Computed values

B3P2Sb (space group P3m1, #156), neutral vacant P site (site 4 of 4), supercell size: 48 atoms, reference: pure elements | MACE-MPA-0 (machine-learned potential) (remark: doubtful: the cell, or its vacuum, may be too small for this result) | formation energy 3.1 eV
La4SnPTe2 (space group P2/m, #10), neutral Sn-on-La antisite (next to 1 P, 2 Sn and 3 Te), supercell size: 32 atoms, reference: pure elements | MACE-MPA-0 (machine-learned potential) | formation energy 2.6 eV
Pd2AgCu3 (space group P4/mmm, #123) | TM | theoretical band gap 0.0 eV
MnCu2TeO6 (space group R3), neutral Mn-on-Te antisite, 40-atom cell, from the pure elements | LDA (remark: doubtful: it includes the strain energy of another functional's geometry) | formation energy -1.2 eV